DFT results

* *CCHCHC(CH)CHC + *O → *CCHCHC(C)CHC + *OH on Rh(111): rev-vdW-DF2 (remark: this method missed its lab check) E_act vs. separately adsorbed reactants 1.45 eV
* cubic diamond (carbon), substitutional O impurity next to the vacancy, charge 0, spin 1, about C3v symmetry, nucleus: C with 4 C at 1.50 to 1.56 Å, 1.5 Å from the atom with the most spin, mean of 6 alike: PBEsol on HSE06 geometries carbon-13 contact hyperfine coupling -4.94 MHz, dipolar ¹³C hyperfine coupling constant T (A∥ = a_iso + 2T) 1.13 MHz, N↑ − N↓ in the atom's Voronoi cell 0.010 electrons
* gas-phase silylation reaction TiBr4 + SiH4 → Ti(SiH3)Br3 + HBr: ωB97M-V//ωB97X-D3(BJ) (remark: not checked against measurements) activation enthalpy at 298 K relative to the separated reactants on the singlet surface 187.7 kJ mol⁻¹
* amorphous Al2O3 between TaN(001) electrodes with 4.8 more O per nm², N atom (bonded to 6 Ta at 2.17 to 2.27 Å; 4.4 Å into the electrode from the electrode's outer plane) in a stack: r²SCAN (remark: one small model of the interface; the stack has a lower, rebuilt form) nitrogen net charge from Bader partitioning of the ground-state density -1.82 e
* gas-phase dissociative electron attachment e⁻ + In(NMe2)2 → In(NMe2)⁻ + NMe2: r2SCAN-D4//ωB97X-D3(BJ) (remark: not checked against measurements) thermodynamic threshold (T = 0 K) 0.36 eV
* BH3 adsorbed on Mo(110) already carrying 7.1 F adatoms per square nanometre, simulation cell of 1.12 nm² in the surface plane: rev-vdW-DF2 (remark: the layer rearranges into a higher form than its reference, and a lower one may exist) nearest-neighbour B_ads–Mo_surf distance 2.30 Å, nearest-neighbour H_ads–Mo_surf distance 1.96 Å, longest B–H bond in the adsorbed species 1.29 Å
* a-SiO2 slab with 4.1 surface OH per nm², reaction WF6 → WF5* + F* at a full inhibitor layer of acetic acid (bound by AcOH + OH* → C2H3O2* + H2O; 3.4 per nm²), less one molecule per cell,, in-plane cell area 1.45 nm², pressure of the gas 10 Pa: transition-state theory on HSE06-D3(BJ)//r2SCAN+rVV10 (remark: not checked against measurements; one patch of a glass that a learned potential made; the product can fall back, so it assumes a further step that takes 1 s; the slab has a lower form; with estimated vibrations) log10 of the net turnover frequency in s⁻¹ at 250 °C, neglecting competing reactions -12.6, log10 of the net turnover frequency in s⁻¹ at 400 °C, neglecting competing reactions -12.9, log10 of the net turnover frequency in s⁻¹ at 550 °C, neglecting competing reactions -13.2
* aqueous complexation of [Ru(C3H2O4)(H2O)4]⁺ by C3H2O4²⁻ yielding [Ru(C3H2O4)2(H2O)2]⁻ + 2 H2O, ligand, in any protonation state: malonate: r2SCAN-D4/SMD//B3LYP-D4 with no outer waters (remark: the same calculation in ωB97M-V/SMD missed its lab check; the method's mean absolute error on like measurements is 8.8 log units) log10 K_assoc at T = 25 °C 22.7
* dissociative attachment process e + FeCl2(CO)4 → Cl + FeCl(CO)4⁻ in the gas phase: ωB97M-V//ωB97X-D3(BJ) (remark: not checked against measurements; far from the other functionals; the double hybrid and the other functionals disagree) thermodynamic threshold (T = 0 K) 0.49 eV
* gaseous B(PH3)⁻, triplet, anion of: (phosphine)boron: r2SCAN-D4//ωB97X-D3(BJ) (remark: the singlet is spin-contaminated, so the true gap is probably about twice this) singlet–triplet electronic energy gap (E_S − E_T) 0.14 eV
* zinc blende GaN co-doped with 12.5% Li and 12.5% Nb on the cation sites, fully relaxed, single Ga36Li6Nb6N48 SQS: r2SCAN+rVV10 N effective coordination number 3.9, average length of bonds to N 1.955 Å
* HN(CH3)2* → CH3NHCH2* + H* on Ru(0001): rev-vdW-DF2 stretched C-H bond length in the TS geometry (bond breaking) 1.50 Å, magnitude of the TS imaginary frequency with the slab atoms held fixed 1021 1/cm, net Bader charge of the adsorbate at the transition state -0.04 e, zero-point vibrational energy correction to the forward reaction barrier -0.16 eV
* amorphous In2O3, In atom (bonded to 6 O; 3.39 Å from the defect) at interstitial H (charge -1; as H on metal; nearest metals In at 1.8 Å, In at 2.3 Å, In at 2.5 Å, In at 2.5 Å and In at 3.2 Å): LAK on r2SCAN geometries (remark: such values missed their lab check, which had only other elements; a learned potential made the glass; usually not the lowest form at this charge) C_Q(¹¹⁵In) -301 MHz
* Heusler Au2InZr: RPBE + Boltzmann transport with electron-phonon scattering (remark: the same calculation in r2SCAN missed its lab check on Hall coefficients for a constant mean free path) weak-field ordinary Hall coefficient at 295 K -4.84 ×10⁻¹⁰ m³/C, μ_Hall (T = 295 K, e-ph scattering only) 20 cm²/Vs
* an isolated pair of neutral Na and Kr atoms, lowest electronic state found, relative to the separate atoms: scalar-relativistic PBE0 (remark: not checked against measurements) energy relative to the separated atoms at R = 0.5 Å 830.6 eV, energy relative to the separated atoms at R = 0.6 Å 488.9 eV, energy relative to the separated atoms at R = 0.7 Å 288.8 eV, energy relative to the separated atoms at R = 0.8 Å 175.7 eV, energy relative to the separated atoms at R = 0.9 Å 112.6 eV, energy relative to the separated atoms at R = 1 Å 76.03 eV
* bare wurtzite ZnO(10-10), ordered monolayer of the phosphonic acid C12H27O3P (R-PO(OH)2 → RPO3H* + H*, R = dodecyl, H* on a surface anion), 2.98 molecules per nm², 1 per cell: rev-vdW-DF2 (remark: protons moved, so the layer isn't quite the equation's product) total number of gauche linkages in the tails 0 per cell, number of adsorbate–surface bonds averaged over the molecules 2 per molecule, mean molecule–substrate oxygen–zinc bond distance 1.92 Å
* reactant complex of the gas-phase oxidative addition Ir(C2H4)Cp + SiH2Cl2 → Ir(SiH2Cl)(C2H4)CpCl, S = 0: PW6B95-D3(BJ)//ωB97X-D3(BJ) (remark: not checked against measurements) H − H(separated reactants) at 298 K -55.6 kJ mol⁻¹
* aqueous [Al(C5H7O2)(H2O)4]²⁺, octahedral, singlet, ligand bound by 2 carbonyl O; ligand, in any protonation state: acetylacetonate: B3LYP-D4/C-PCM with 12 explicit outer waters mean bond length from Al to the ligand's carbonyl O 1.888 Å, mean bond length ⟨Al–O_w⟩ 1.906 Å, number of solute–H···OH₂ hydrogen bonds to the outer waters 8, number of H-bonds accepted by the solute from the outer waters 2
* electron-impact dissociative attachment of SiF3(NiPr2) gas forming SiF2(NiPr2) and F⁻: PBE0-D3(BJ)//ωB97X-D3(BJ) (remark: not checked against measurements) thermodynamic threshold (T = 0 K) 3.51 eV
* threefold-coordinated Si atom bonded to two N and one O, close to the Si4O5N2/Si(001) interface, 4.1 Å into the amorphous Si4O5N2 from interface 1, total charge 0, reaction: Si-Cl + H2O → Si-OH + HCl: r2SCAN + harmonic transition-state theory (remark: one path at one site in one model; an end point may not be fully relaxed; only H's modes are counted, with one too many at the saddle; no tunnelling; not checked against measurements) hydrogen-to-deuterium isotope effect on the backward reaction rate at 125 °C 0.7, hydrogen-to-deuterium isotope effect on the backward reaction rate at 400 °C 0.9
* B1 magnesium monoxide, Mg vacancy next to the O vacancy, ground-state configuration in each charge state: HSE06 (remark: not checked against measurements) lowest principal elastic dipole moment at charge -2 and E_F = E_v (positive sign: defect expands the lattice) 5.7 eV, intermediate principal value of the force dipole tensor (elastic dipole, positive for dilation of the crystal) in the -2 charge state, E_F at the valence band top 7.3 eV, largest principal value of the elastic dipole tensor in charge state -2 with the Fermi level at the VBM (positive for lattice expansion) 7.3 eV
* polar orthorhombic HfO2 with Ti substituting for 6.25% of the cations, film orientation (001), biaxial strain -3%, one Hf30Ti2O64 SQS, switching path: uniform, polar ↔ spacer layer swap: PBEsol (remark: not checked against measurements) polarisation switching barrier 87.1 meV per formula unit, total energy change on polarization reversal with the dopant configuration frozen 0.0 meV per formula unit, half of the polarisation reversal 2P_s along the c-axis 65.0 μC/cm2
* nitrogen-on-oxygen substitutional defect in InGaZnO4 (amorphous, 3 K/ps cooling), fourfold O site in the pristine host with Ga at 1.85 Å and Zn at 2.03, 2.07 and 2.09 Å, E_F = E_C, ½N2 and ½O2 as references: HISS (remark: a learned potential made the glass; not checked against measurements, and a related check on crystals missed; a single hole may be bound too weakly; one site in one model; includes a lasting rearrangement of the glass) E_form, charge state 0 4.67 eV
* aluminium (Al) (Fm-3m), unsupported (110) film with a thickness of 1.83 nm, made, 13 ML thick: PBEsol on rescaled r2SCAN geometries (remark: this method missed its lab check on elements' work functions) work function 4.12 eV